{"formula": "gaseous SbEt3", "case": "name: triethylantimony", "xc": "ωB97M-V without VV10//ωB97X-D3(BJ)", "remark": "not checked against measurements", "mean static electronic polarizability ⟨α⟩ [Å3]": 18.0}
{"formula": "gaseous Co(allyl)(CO)", "case": "name: (allyl)(carbonyl)cobalt", "xc": "ωB97M-V without VV10//ωB97X-D3(BJ)", "remark": "not checked against measurements", "mean static electronic polarizability ⟨α⟩ [Å3]": 12.8}
{"formula": "gaseous VO(OH)2", "case": "name: dihydroxooxovanadium", "xc": "ωB97M-V without VV10//ωB97X-D3(BJ)", "remark": "not checked against measurements", "mean static electronic polarizability ⟨α⟩ [Å3]": 6.58}
{"formula": "gaseous Ru(CO)4(OH2)", "case": "name: aquatetracarbonylruthenium", "xc": "ωB97M-V without VV10//ωB97X-D3(BJ)", "remark": "not checked against measurements", "mean static electronic polarizability ⟨α⟩ [Å3]": 15.9}
{"formula": "gaseous MgH", "case": "name: magnesium monohydride", "xc": "ωB97M-V without VV10//ωB97X-D3(BJ)", "remark": "not checked against measurements", "mean static electronic polarizability ⟨α⟩ [Å3]": 9.09}
{"formula": "gaseous ZnPh2", "case": "name: diphenylzinc", "xc": "ωB97M-V without VV10//ωB97X-D3(BJ)", "remark": "not checked against measurements", "mean static electronic polarizability ⟨α⟩ [Å3]": 25.0}
{"formula": "gaseous SiH(NiPr2)", "case": "name: (diisopropylamido)hydridosilicon", "xc": "ωB97M-V without VV10//ωB97X-D3(BJ)", "remark": "not checked against measurements", "mean static electronic polarizability ⟨α⟩ [Å3]": 17.3}
{"formula": "gaseous SnHI", "case": "name: hydridoiodotin", "xc": "ωB97M-V without VV10//ωB97X-D3(BJ)", "remark": "not checked against measurements", "mean static electronic polarizability ⟨α⟩ [Å3]": 12.2}